{"compound": "In2Te5", "space_group": "Cc", "method": "r2SCAN+rVV10", "monolayer EA [eV]": 3.88, "vertical distance between the top and bottom atoms of a layer [Å]": 4.13, "interlayer distance in the bulk crystal [Å]": 6.82, "shortest interlayer contact [Å]": 3.81}
{"compound": "Sr3P6O6N8", "space_group": "P-3", "system": "C substitutional on O", "method": "HSE06", "E(4+/3+) - E_VBM [eV]": 0.11, "E_CBM - E(4+/3+) [eV]": 5.90, "E(3+/2+) - E_VBM [eV]": 0.53, "E_CBM - E(3+/2+) [eV]": 5.48, "E(2+/1+) - E_VBM [eV]": 0.98, "E_CBM - E(2+/1+) [eV]": 5.03}